Cs$_{2}$LiAgSe$_{2}$ (Ibam) by r2SCAN+rVV10 -> computed electronic band gap 2.03 eV